When CH$_3$CH$_2$I* → C$_2$H$_5$* + I* on acac-precovered Rh(111) (1.9 acac/nm²) (1.57 nm² cell, acac: acetylacetonate) is calculated with RPBE//rev-vdW-DF2, the reverse activation barrier from the separately adsorbed products is 1.75 eV. When the band of the antisymmetric deformation of CH3 bonded to Al (2 modes per cell) at the reacting site after the step O-SiMe3* + AlMe2(OiPr) → O-AlMe(OiPr)* + SiMe4 (earlier: SiMe3(NMe2) binds at O-H and loses NMe2 as HNMe2) on alpha-cristobalite SiO$_2$ (101) surface carrying 4.9 × 10¹⁴ single silanols/cm² (cell area 1.6 nm²) is calculated with PBEsol (remark: not checked against measurements; the product may have lower forms; rough, from few k-points), the infrared intensity (per cell, summed over both in-plane directions) is 1.8 km/mol. When Cd_In substitutional defect at a 90° Shockley partial with In core in cubic indium(III) phosphide [F$\bar{4}$3m, No. 216] (Burgers vector 1/6⟨112⟩, line along ⟨110⟩, glide plane (111), core structure: glide set, with the double-period reconstruction, one defect per 16.7 Å of line) is calculated with HSE06 on r2SCAN geometries (remark: the same calculation in r2SCAN missed its lab check in Si; includes the potential of a charged line, which depends on the cell), the binding energy to the dislocation (positive if they attract, Fermi level 64% of the way up the gap, charge +1 at the core and -1 in the bulk) is 0.69 eV and the binding energy to the dislocation (positive if they attract, charge -1) is 0.01 eV. When an orthorhombic (Pca2_1) Hf$_{0.5}$Zr$_{0.5}$O$_2$(001) ferroelectric capacitor with Ti-terminated TiN(111) electrodes at zero bias (8 cation planes thick, ordered alloy, rock-salt TiN strained to fit the film, abrupt single-domain model, polarization counted from cubic fluorite, polarized from bottom to top, with one added O atom between cation planes 6 and 7 from the bottom, one per 79 Å², neutral cell, planes counted from the interface that the polarization points away from) is calculated with r2SCAN+rVV10 (remark: not checked against measurements; the film became distorted at an interface), the defect-induced band shift relative to the Fermi level in cation plane 1 is 0.00 eV, the defect-induced band shift relative to the Fermi level in cation plane 2 is 0.02 eV, the defect-induced band shift relative to the Fermi level in cation plane 3 is 0.04 eV, the defect-induced band shift relative to the Fermi level in cation plane 4 is 0.05 eV, the defect-induced band shift relative to the Fermi level in cation plane 5 is 0.04 eV and the defect-induced band shift relative to the Fermi level in cation plane 6 is -0.02 eV. When zb-Al$_{0.75}$Sc$_{0.25}$N:Ca,Ti with Ca on 8.33% and Ti on 8.33% of cation sites (fully relaxed, single Al$_{28}$Sc$_{12}$Ti$_4$Ca$_4$N$_{48}$ SQS) is calculated with r2SCAN (remark: not checked against measurements), the energy relative to the wurtzite phase is 123.9 meV per formula unit. We ran r2SCAN+rVV10 on a bilayer of GaSe-type GaInSe2 (Se-Ga-In-Se from the bottom) on GaSe-type GaInSe2 (Se-In-Ga-Se from the bottom) in AbbA BaaB stacking (site order: bottom to top, uppercase = anion) (remark: not checked against measurements) and found that its calculated band gap is 1.5 eV. When In interstitial migration in cubic tantalum monocarbide [Fm$\bar{3}$m, No. 225] is calculated with RPBE on r2SCAN geometries (remark: not checked against measurements), the migration barrier (in all three dimensions) is 3.37 eV, the solution energy at the highest saddle (against bulk In) is 15.94 eV, the energy of the true interstitial above the lowest form, where it takes a host atom's site is 1.95 eV and the migration barrier as a true interstitial, never resting on a host atom's site is 1.42 eV. We ran r2SCAN+rVV10//rev-vdW-DF2 on the reaction CH3CH2I* → C2H5* + I* on Ru(0001) precovered with 11.8 F per nm² (1.02 nm² cell) (remark: the same calculation in rev-vdW-DF2 missed its lab check on clean surfaces' barriers; the barrier may be far too high, as the path may not begin at the reactant's lowest pose; only an estimate, as no saddle converged) and found that its activation barrier from the adsorbed reactant is 1.80 eV, its energy of the transition state relative to the gas-phase reactant is 0.37 eV and its energy of the transition state less that on the clean surface, both relative to the gas is 1.88 eV. When an Al atom (bonded to 4 O at 1.75 to 1.83 Å; 2.4 Å from the defect's centre; 2.3 Å into the amorphous Al2O3 from the interface) at an O vacancy with added 2 H (charge +2; 0.6 Å into the amorphous Al2O3 from the interface) in a stack of a-Al$_2$O$_3$/β-Ga$_2$O$_3$($\bar{2}$01) is calculated with HSE06 (remark: one small model of the interface; the glass has partly ordered; atoms move off their sites), the intrinsic-atomic-orbital (IAO) charge of Al (ground state) is 1.30 e. When Pt(MeCp)Me3 adsorbed on bare GaN(10-10) (undissociated, 1.01 molecules/nm²) is calculated with r2SCAN+rVV10 (remark: partly dissociated, with a bond stretched by over 18%; at best metastable, as a reacted form is lower in r2SCAN+rVV10), the deformation energy of the surface is 0.79 eV, the deformation energy of the adsorbate is 2.99 eV, the interaction energy of the deformed adsorbate and surface is -5.40 eV and the nonlocal dispersion term of the adsorption energy is -0.82 eV. We ran ωB97M-V//ωB97X-D3(BJ) on the gas-phase reaction Sn(CH$_3$O)Cl$_3$ + CH$_3$OH → Sn(CH$_3$O)$_2$Cl$_2$ + HCl and found that its Eckart tunneling factor at the highest transition state (100 °C) is 1, its Eckart tunneling factor at the highest transition state (200 °C) is 1, its Eckart tunneling factor at the highest transition state (300 °C) is 1 and its Eckart tunneling factor at the highest transition state (400 °C) is 1. We ran r2SCAN ΔSCF on r2SCAN+rVV10 geometries on a C atom (in a molecule with no bond to the surface; bonded to 2 H and 2 C; one of 2 alike) of intact adsorbed butanal on hydroxylated α-Al2O3(0001), with 15.3 bridging OH per nm² (coverage 0.73 per nm²) and found that its core-level C 1s binding energy (from the vacuum level of the adsorbate-free surface, calibrated to one measured line) is 289.91 eV. When the reaction Al-N + HCl → Al-Cl + H-N of one molecule with one Al-N bond in a-Al$_3$O$_3$N (at one 1.97 Å bond picked for a low transition state and for a low product, with the attacked Al bonded to 2 O and 2 N, and the leaving N to 4 Al at angles of 106°, 113° and 117° to the bond) is calculated with r2SCAN on r2SCAN+rVV10 geometries (remark: the same calculation in r2SCAN+rVV10 missed its lab check on reaction energies; a learned potential made the glass; other bonds change too; the search is unsure in glasses with a metal; the molecule falls apart with no barrier; includes a lasting rearrangement of the glass), the reaction energy (from the free gas and the empty glass, negative if favourable) is 0.23 eV. We ran r2SCAN-D4//ωB97X-D3(BJ) on the gas-phase dissociative ionization e⁻ + LaCl2(OEt) → LaCl(OEt)⁺ + Cl + 2 e⁻ (remark: not checked against measurements) and found that its thermochemical threshold energy at 0 K is 10.51 eV. When a C atom (bonded to O and 2 C, and to N of the surface) of intact adsorbed hexafluoroacetylacetone (enol) on aminated monoclinic HfO$_2$(001) slab with 3.8 NH$_2$ and 3.8 OH per nm², both in bridge sites (surface coverage 0.95 nm⁻²) is calculated with PBEsol ΔSCF on r2SCAN+rVV10 geometries (remark: not checked against measurements; the surface is metastable, as it has a lower form; at best metastable, as a reacted form is lower; a bond of the surface opens), the core-level C 1s binding-energy shift (relative to C bonded to O and 2 C in gaseous Hhfac, 1.23, 1.43 and 1.54 Å from its heavy neighbours) is -2.03 eV. When a single Zn atom adsorbed on Al(100) is calculated with r2SCAN+rVV10 (remark: this method missed its lab check on barriers), the hopping diffusion barrier in the easiest direction is 0.776 eV and the barrier for exchange with a surface atom is 0.416 eV. We ran harmonic transition-state theory on RPBE//rev-vdW-DF2 on the reaction Ir(EtCp)(cod)* → Ir(cyclo[C(CHCH3)CHCHCHCH])(cod)* + H* on Ir(211) precovered with 1.1 (EtCp) per nm² (1.82 nm² cell, cod: 1,5-cyclooctadiene) (remark: the layer rearranges into a higher form than its reference, and a lower one may exist; the search may have missed a lower arrangement of the layer; any barrier to entering the layer is left out; may be too fast, as any rise to the separated fragments isn't counted) and found that its log10 of the reaction probability per collision from the gas (300 °C, if the layer doesn't block it) is -16.4. When the H-decorated V_O near the interface between the (100) face of orthorhombic Hf$_{0.5}$Zr$_{0.5}$O$_2$ and amorphous SiO$_2$ (1.8 Å from interface 1, on the orthorhombic Hf$_{0.5}$Zr$_{0.5}$O$_2$ side) is calculated with HSE06 (remark: one site in one model; the passivant doesn't stay bonded at the defect; its depth differs with its charge), the net spin moment (charge state +3) is 0.00 μB, the length of the H atom's shortest bond, to O (charge state +3) is 0.971 Å and the intrinsic atomic orbital (IAO) charge of the H atom (charge state +3) is 0.41 e. We ran ωB97M-V//r2SCAN+rVV10 on the reaction NH3(g) → NH2* + H* (dissociative adsorption; NH2 goes to the B atom and H to the N atom) at two bonded surface atoms (bare B and bare N) on clean (10$\bar{1}$0) surface of GaN (1.32 nm² surface cell) (remark: r2SCAN+rVV10 missed its lab check on barriers; a higher saddle may lie on the way; the adsorbed state is at another site) and found that its activation barrier (from the adsorbed state) is 1.89 eV. When a Ru atom (in a molecule with no bond to the surface; bonded to 10 C) of intact adsorbed Ru(EtCp)2 on bare MgO(100) (coverage 0.71 per nm²) is calculated with PBEsol ΔSCF on r2SCAN+rVV10 geometries (remark: not checked against measurements; less sure for a transition metal in a compound), the core-level Ru 3d5/2 binding-energy shift (relative to Ru bonded to 10 C in gaseous Ru(EtCp)2) is -0.67 eV. We ran r2SCAN+rVV10 on the etch step (*N)(*O)2Si(NH2) + HF(g) + HF(g) → (*O)2SiF(NH2) + *NH + HF(g) (HF breaking the Si-N back bond, with a second HF as the proton's relay) on amorphous Si$_2$N$_2$O surface with 1.7 NH$_2$/nm², 3.4 OH/nm² and 3.4 NH/nm² (Si site with initial bond lengths Si-O 1.63, 1.64 Å and Si-N 1.71, 1.72 Å, breaking the 1.72 Å bond, 1.18 nm² cell) (remark: one patch of a glass that a learned potential made; one site of one small amorphous model; the surface is metastable, as it has a lower form) and found that its highest occupied level of the slab (before the step, relative to vacuum) is -5.58 eV and its lowest unoccupied level of the slab (before the step, relative to vacuum) is -1.15 eV. When transition state 2 in the aqueous-phase scission of the Si-Si bond of Si(SiH$_3$)$_2$(OH)-SiH$_3$, a cluster model of Si, by the OH⁻ anion (4 further explicit waters, etchant at 1 mol/L, associative path; at this point: Si-Si breaks) is calculated with ωB97M-V/SMD//B3LYP-D4, the Si-Si Wiberg bond order (bond to the leaving group) is 0.08, the intrinsic atomic orbital charge on the central Si is 1.03 e and the intrinsic atomic orbital charge on the leaving Si is -0.28 e. We ran PBEsol on the band of the less bonded N-H stretch of hydrogen-bonded NH2 bonded to Hf and Si (one mode per cell) at the reacting site after the step N-H* + HfI4 → N-HfI3* + HI on (0001) face of beta-Si$_3$N$_4$ carrying 6.0 NH$_2$ sites and 6.0 NH sites per nm² (cell area 1.5 nm²) (remark: not checked against measurements; the product may have lower forms; rough, from few k-points) and found that its infrared intensity (per cell, summed over both in-plane directions) is 73 km/mol. When a self-supporting film (orientation (111), thickness 0.87 nm) of orthorhombic titanium disilicide [Fddd, No. 70] (a<b<c axis convention, 14 atomic layers, both sides ending in Si with the cut 0.28 Å above the next Si layer, ordered layer of adsorbed H (4.4 atoms/nm²) on the top surface, evaluated at 300 K for current along [10$\bar{1}$]) is calculated with r2SCAN (remark: not checked against measurements), the ballistic conductance per width is 3.81 G₀/nm, the ballistic conductance per cross-sectional area is 0.340 ×10¹⁵ S/m², the ratio to the bulk's ballistic conductance per area is 0.583 and the ratio to the bulk's conductivity (at the same constant relaxation time) is 0.360.